formula & space group & case & method & result \\
\hline
barium titanium oxide Ba2Ti13O22 & #64 & F_{O} (site 5 of 7), on 1 of 44 sublattice sites & SevenNet-l3i5 (machine-learned potential) & ΔE_sub 0.43 eV \\
Ge2Si(1 0 0) & #36 & 11.8 Å film with H-terminated surfaces & PBEsol & electron affinity 3.49 eV \\
IrNi intermetallic & #141 & - & HSE06 & density of states N(E) averaged over approximately EF ± 0.2 eV 0.693 states/eV per atom; average Fermi velocity 4.882 10⁵ m/s \\
radium strontium sulfide RaSr2S3 & #164 & (11-20) slab, thickness t = 8.7 Å & HISS & calculated smallest valence-to-conduction band gap at the same k-point 3.337 eV \\